DFT results

When Ba2ZrTiO6 in P4/mmm (-1.5% (110) biaxial strain) is calculated with PBE, the strain normal to the (110) plane is 0.986 %.
We ran PBEsol on SnSiC2 in P-4m2 (+3% (110) biaxial strain) and found that its strain normal to the (110) plane is -2.577 %.
When HfZrAs3Se in P4mm (+3% (110) biaxial strain) is calculated with LDA, the strain normal to the (110) plane is -1.456 %.
When Ba2TiSnO6 in P4/mmm (+3% (110) biaxial strain) is calculated with PBEsol, the strain normal to the (110) plane is -1.812 %.